DFT results

According to LDA, rhombohedral Al4SiGe3O14 [R-3m] has a mean electron effective mass of 0.31 m_e.

At the PBEsol level, monoclinic Al3In2As4Sb [Cm] shows a mean electron effective mass of 0.06 m_e.

According to HSE06, trigonal Mg3HgSeTe3 [P3m1] has a mean electron effective mass of 0.13 m_e.

At the SCAN+rVV10 level, tetragonal AuScBa2O4 [P4/mmm] shows a mean electron effective mass of 1.06 m_e.

According to BEEF-vdW, tetragonal CaC4Se4 [I41/amd] has a mean electron effective mass of 0.67 m_e.

According to mTASK, InGaBAlAs4 [Pm] has a mean electron effective mass of 0.08 m_e.

At the HSE06 level, tetragonal GaInLi2Te4 [I-4] shows a mean electron effective mass of 0.25 m_e.

According to LDA, orthorhombic Al3InP2Sb2 [Amm2] (remark: doubtful: the gap is so narrow that the bands may be inverted) has a mean electron effective mass of 0.14 m_e.

According to r2SCAN, monoclinic Cd2Li2Rb2SeS3 [C2] has a mean electron effective mass of 0.26 m_e.

According to r2SCAN+D3(BJ)-ATM+SOC, monoclinic In2TeS4 [C2/m] has a mean electron effective mass of 0.35 m_e.

According to PBEsol, rhombohedral RhAcH6 [R-3m] has a mean electron effective mass of 0.48 m_e.

According to PBEsol, KIn2TaSe4 [I-42m] has a mean electron effective mass of 0.97 m_e.